DFT results

non-crystalline Nb2O5, reaction Nb-O + CH3OH → Nb-OCH3 + H-O of one molecule with one Nb-O bond, mean over 3 typical bonds by r²SCAN+rVV10 (remark: this method missed its lab check on reaction energies; a learned potential made the glass; the search is unsure in glasses with a metal; at some sites the attacked bond doesn't fully break; the search may have missed a lower form; at some sites it includes a lasting rearrangement of the glass) => energy of the product minus that of the free molecule plus the empty glass 0.18 eV
SiCl4* → SiCl3* + Cl* on the Ni-terminated (100) surface of δ-Ni2Si (b < a < c setting) with 3.8 SiCl/nm² preadsorbed, 1.05 nm² cell by RPBE//rev-vdW-DF2 (remark: not checked against measurements) => reaction energy at infinite separation of the adsorbed species -0.80 eV
bond-breaking step that turns adsorbed CH3C(C)C(CH)CH3 into adsorbed CH3C(C)C(C)CH3 plus hydrogen adatom on Al/Ru-terminated RuAl(110) by rev-vdW-DF2 (remark: not checked against measurements) => reaction energy at infinite separation of the adsorbed species -0.33 eV
amorphous HfSiO4, reaction Si-O + HCl → Si-Cl + H-O of one molecule with one Si-O bond, at one 1.61 Å bond picked for a low transition state, with the attacked Si bonded to 4 O, and the leaving O to 1 Si and 1 Hf at an angle of 109° to the bond by PBE0-D3(BJ) on r²SCAN+rVV10 geometries (remark: the same calculation in r2SCAN+rVV10 missed its lab check on reaction energies; a learned potential made the glass; other bonds change too; the search is unsure in glasses with a metal; the molecule splits at another bond first; the attacked bond doesn't fully break) => energy of the product minus that of the free molecule plus the empty glass -0.02 eV
clean Pt(111), reaction InMe3 → InMe2* + Me* (dissociative adsorption), 1.07 nm² cell by r²SCAN+rVV10 (remark: not checked against measurements; its electronic state is in doubt) => reaction energy ΔE, separated reactants → product -3.17 eV
elementary step HCHO* → HCO* + H* on Cl-covered Ru(0001) with 5.9 preadsorbed Cl atoms per nm², 1.02 nm² cell by optB88-vdW//rev-vdW-DF2 (remark: not checked against measurements) => reaction energy at infinite separation of the adsorbed species -0.44 eV
reaction Ni(tmeda)Cl* + AlH3Cl* → NiH(tmeda)Cl* + AlH2Cl* on Al-terminated Ni2Al3(10-11), tmeda: tetramethylethylenediamine by r²SCAN+rVV10//rev-vdW-DF2 (remark: this method puts whole depositions too far uphill) => reaction energy at infinite separation of the adsorbed species 0.07 eV
CH2CCN* → CH2CC* + N* on Al/Cu-terminated θ-CuAl2(101) by RPBE//rev-vdW-DF2 (remark: not checked against measurements; the surface itself rearranges) => reaction energy at infinite separation of the adsorbed species -0.27 eV
fivefold-coordinated site on GaF3(01-12), ligand transfer F* + AlCl(CH3)2 → Cl* + AlF(CH3)2, which hands Cl to a top Ga atom (originally bonded to 5 F), 2.01 nm² cell by r²SCAN+rVV10 (remark: not checked against measurements; the ligand ends on another atom) => energy of the separated products relative to the most strongly bound state found 2.67 eV
otherwise clean (110)-oriented GaAs surface, reaction In(CH3)2* → InCH3* + CH3* (decomposition of an adsorbed fragment; the group's CH3 moves to a surface Ga atom that is three or more bonds from its site, and its In atom bonds to a surface As atom that is two bonds from its site) at two bonded surface atoms (Ga-CH3 and As-In(CH3)2), 1.35 nm² cell by rev-vdW-DF2//r²SCAN+rVV10 (remark: not checked against measurements; the surface rearranged as it relaxed) => E_rxn to the product, at the best site located -0.18 eV
surface reaction CH2* → CH* + H* over η2-CuAl(001) (Al/Cu termination, b < c < a setting) by optB88-vdW//rev-vdW-DF2 (remark: not checked against measurements) => reaction energy at infinite separation of the adsorbed species 0.49 eV
reaction H2O2* → 2 OH* on Ir(111) precovered with 2.5 Me-amd per nm², 1.61 nm² cell, Me-amd: N,N'-dimethylacetamidinate by RPBE//rev-vdW-DF2 (remark: not checked against measurements) => reaction energy at infinite separation of the adsorbed species -2.00 eV